Zr5ZnAl3 [P63/mcm]; DFT (r2SCAN); calculated bandgap energy 0.00 eV
Zn2MnSbO6 [P21/m]; r2SCAN+U; electron density-of-states effective mass 3.2 m₀; effective density of states in the conduction band at 300 K 1.4e+20 per cm³; energy of the next same-spin conduction band above the lowest conduction band 1.32 eV; hole effective mass mp* 4.6 m₀; valence-band density-of-states effective mass 5.1 m₀; valence-band effective DOS at 300 K 2.9e+20 per cm³
CaPd2Ge [Cmcm]; DFT (r2SCAN); elastic stiffness C11 101 GPa; elastic stiffness C12 51.3 GPa; elastic stiffness C13 71.1 GPa; elastic stiffness C22 111 GPa; elastic stiffness C23 30.9 GPa; elastic stiffness C33 152 GPa
Y3CAs [Cmcm]; DFT (r2SCAN); maximum sphere-projected spin moment 0.11 Bohr magnetons
Ag15Nb2V3S20 [P-42m]; r2SCAN+rVV10; heat of formation -0.45 eV/atom
Cu3(P2O7)2 [P-1]; DFT (r2SCAN); calculated bandgap energy 0.55 eV
LaMgCuIn [F-43m]; DFT (r2SCAN); elastic stiffness C11 81.8 GPa; elastic stiffness C12 45.8 GPa; elastic stiffness C44 22.3 GPa
BaAuScTe3 [C2/m]; r2SCAN+rVV10; heat of formation -1.23 eV/atom
PbGdAuTe3 [Cmcm]; r2SCAN+rVV10; mean atoms-in-molecules (AIM) charge on Pb 0.86 e; mean atoms-in-molecules (AIM) charge on Gd 1.72 e; mean atoms-in-molecules (AIM) charge on Au -0.46 e; mean atoms-in-molecules (AIM) charge on Te -0.71 e
MgAu4Zn5 [C2/m]; DFT (r2SCAN); imaginary part of the interband dielectric function at 3 eV 6.9; imaginary part of the interband dielectric function at 5 eV 3.3
Sr2HoMoO6 [P21/c]; r2SCAN+U (remark: 4f levels left out); energy above the ground-state hull 0.0 meV per atom; crystallographic density Dx 6.39 g cm⁻³; net non-4f magnetic moment 1 μB per formula unit
tin(IV) iodate [P-1]; r2SCAN+rVV10; elastic stiffness C44 29.9 GPa; elastic stiffness C55 28.9 GPa; elastic stiffness C66 34.5 GPa; elastic stiffness C14 10.0 GPa; elastic stiffness C15 -2.6 GPa; elastic stiffness C16 4.9 GPa
Hf6RuAl2 [P-62m]; DFT (r2SCAN) (remark: metallic, and in good metals electrons carry most of the heat); bulk-to-shear modulus ratio 1.99; longitudinal wave speed cL 4.28 km s⁻¹; transverse speed of sound 2.35 km s⁻¹; vm 2.62 km s⁻¹; ΘD 288 K; amorphous limit of the lattice thermal conductivity 0.68 W/m·K
ZrVIr [Imma]; DFT (r2SCAN); imaginary part of the interband dielectric function at 0.5 eV 60; imaginary part of the interband dielectric function at 0.75 eV 45; imaginary part of the interband dielectric function at 1 eV 37; imaginary part of the interband dielectric function at 1.25 eV 35; imaginary part of the interband dielectric function at 1.5 eV 36; imaginary part of the interband dielectric function at 2 eV 30
Zr6CoAu2 [P-62m]; DFT (r2SCAN) (remark: metallic, and in good metals electrons carry most of the heat); bulk-to-shear modulus ratio 4.55; longitudinal wave speed cL 4.17 km s⁻¹; transverse speed of sound 1.72 km s⁻¹; vm 1.94 km s⁻¹; ΘD 213 K; amorphous limit of the lattice thermal conductivity 0.57 W/m·K
Ta4NiP [I422]; DFT (r2SCAN) (remark: metallic, and in good metals electrons carry most of the heat); bulk-to-shear modulus ratio 1.67; longitudinal wave speed cL 5.46 km s⁻¹; transverse speed of sound 3.15 km s⁻¹; vm 3.50 km s⁻¹; ΘD 418 K; amorphous limit of the lattice thermal conductivity 1.1 W/m·K
C6H4O2NCl [P-1]; r2SCAN+rVV10; electron mass 32° off the [011] direction 1.2 m₀; electron mass 16° off the [01−1] direction 3.0 m₀; effective electron mass at 4° to the a direction 13 m₀
β-K2Hg3Ge2S8; r2SCAN+rVV10; potassium 3p occupation number per atom 6.0; DOS-weighted average of E − E_VBM over occupied K 3p states -13.02 eV; mercury 5d occupation number per atom 9.9; DOS-weighted average of E − E_VBM over occupied Hg 5d states -6.61 eV; germanium 4s occupation number per atom 1.2; DOS-weighted average of E − E_VBM over occupied Ge 4s states -10.36 eV
Cs2RbAg2F7 [I4/mmm]; DFT (r2SCAN); heat of formation -2.21 eV/atom
CsGdCl4 [P-1]; r2SCAN+rVV10; ΔE to next VB (same spin) 0.00 eV
La3Bi5O12 [I-43m]; DFT (r2SCAN); mean atoms-in-molecules (AIM) charge on La 2.20 e; mean atoms-in-molecules (AIM) charge on Bi 1.78 e; mean atoms-in-molecules (AIM) charge on O -1.29 e
CsCrP2O7 [P21/c]; r2SCAN+U; electron density-of-states effective mass 5.8 m₀; effective density of states in the conduction band at 300 K 3.5e+20 per cm³; energy of the next same-spin conduction band above the lowest conduction band 0.00 eV; hole effective mass mp* 7.6 m₀; valence-band density-of-states effective mass 13 m₀; valence-band effective DOS at 300 K 1.2e+21 per cm³
LaYTe2 [R3m]; r2SCAN+rVV10; average Bader volume per La atom 24.8 Å³; average Bader volume per Y atom 18.8 Å³; average Bader volume per Te atom 41.2 Å³
CoTiV4O12 [C2]; r2SCAN+U; elastic stiffness C46 -3.2 GPa
La2Pd3P4 [P-4m2]; DFT (r2SCAN); elastic stiffness C11 186 GPa; elastic stiffness C12 75.5 GPa; elastic stiffness C13 87.1 GPa; elastic stiffness C33 183 GPa; elastic stiffness C44 69.2 GPa; elastic stiffness C66 50.6 GPa
CaMgPt2Ga [I-4m2]; DFT (r2SCAN); Fermi-level DOS projected onto Ca 3d orbitals (per eV per Ca atom) 0.25; Fermi-level DOS projected onto Pt 5d orbitals (per eV per Pt atom) 0.21; Fermi-level DOS projected onto Ga 4s orbitals (per eV per Ga atom) 0.080; Fermi-level DOS projected onto Ga 4p orbitals (per eV per Ga atom) 0.51
LaRhTeO6 [P-31c]; DFT (r2SCAN); me* in the ab plane 3.2 m₀; electron mass parallel to the c-axis 5.9 m₀
Ga2Ti5N3 [R-3m]; DFT (r2SCAN); mean atoms-in-molecules (AIM) charge on Ga -1.00 e; mean atoms-in-molecules (AIM) charge on Ti 1.53 e; mean atoms-in-molecules (AIM) charge on N -1.87 e
C11H9CuN2O6P [P-1]; r2SCAN+rVV10; elastic stiffness C45 -1.3 GPa; elastic stiffness C46 -0.4 GPa; elastic stiffness C56 2.8 GPa
Gd2SnH2 [I4/mmm]; DFT (r2SCAN); lightness (L*) 73; a* coordinate in CIELAB color space 4; CIELAB b* -5; CIE 1976 a,b chroma 6
Ca2Au4Zn5 [Fmmm]; DFT (r2SCAN); imaginary part of the interband dielectric function at 3 eV 7.2; imaginary part of the interband dielectric function at 5 eV 4.6
ZrPd6Al5 [Cmmm]; DFT (r2SCAN); first-neighbor distance r(Pd–Al) 2.60 Å; first-neighbor distance r(Zr–Pd) 2.74 Å